Pb2STe [No. 70], I-4m2-ordered by PET-OMat-S (machine-learned potential) → energy relative to the I41/amd ordering 0.000 meV atom⁻¹
Cd2SSe [No. 59] by SevenNet-0 (machine-learned potential) → energy relative to the I41/amd ordering 0.564 meV atom⁻¹